| compound | space group | functional | r2SCAN-calculated K_Reuss at 300 K [GPa] | measured |
|---|---|---|---|---|
| Yb2BeSi2O7 | P-421m | r²SCAN, Reuss's bound at 300 K | 113.8 | - |
| CaLaTc4Si4 | P4/mmm | r²SCAN, Reuss's bound at 300 K | 116.4 | - |
| MgBe4S5 | I-4 | r²SCAN, Reuss's bound at 300 K | 84.5 | - |
| zinc-blende ZnSe | F-43m | r²SCAN+rVV10, Reuss's bound at 300 K | 66.1 | bulk modulus = 61.8 GPa |